With DFT (PBE), we obtain for ordered Hf0.5Ti0.5O2 [No. 13] a shortest center-to-vertex distance in the Hf coordination polyhedron of 2.038 angstrom and a largest Hf–ligand distance in the first coordination shell of 2.218 angstrom.